Calculated properties

| Formula | Symmetry | experiment | Theory | Remark | Result |
|---|---|---|---|---|---|
| LuVO₃ perovskite | - | - | derived from the RPA on the spins' coupling (on r2SCAN+U's orbitals) | too small to rank the orders | energy gain of the best antiparallel spin arrangement over parallel alignment in the random phase approximation 0.0 meV per magnetic atom |
| CsCl-type CoSi | - | - | r2SCAN meta-GGA | - | net magnetization 0.5 μ_B/atom |
| orthorhombic FeGa | No. 53 | - | PBEsol+DMFT at 600 K with a fixed double counting, paramagnetic | - | paramagnetic DMFT band gap 0.0 eV; effective mass enhancement from dynamical mean-field theory 4.31; DMFT-calculated electronic heat capacity coefficient per f.u. 38.5 mJ/(mol K²); highest DMFT-calculated instantaneous local moment along the quantization axis 2.19 Bohr magnetons; maximum persistent local moment μ_loc (one Cartesian component, paramagnetic DMFT) 1.56 Bohr magnetons |
| tetragonal Hf₂Si | No. 140 | - | r2SCAN, quasi-harmonic to first order | - | α_c (300 K, r²SCAN) 10.3 10⁻⁶/K |
| monoclinic Ba₂Bi₂O₅ | No. 14 | - | derived from G₀W₀@HSE06 | - | band gap increase from HSE06 to G0W0 0.66 eV |
| orthorhombic CaHfO3 | Pnma | formation enthalpy -433 kcal/mol (298 K) | the RPA on formation and cohesion (on r2SCAN's orbitals) | - | cohesive energy in the random-phase approximation 6.70 eV per atom; energy of formation from the elements within the RPA -3.65 eV per atom |
| tetragonal Li₂BeGeS₄ | No. 121 | - | AFQMC on cohesion (with the RPA's size correction) | - | E_coh (AFQMC) 3.953 eV per atom; fraction of the cohesive energy due to electron correlation 34 % |
| Rb2ZrTe3 | P21/c | - | r2SCAN+rVV10 | - | enthalpy of formation -1.2 eV per atom |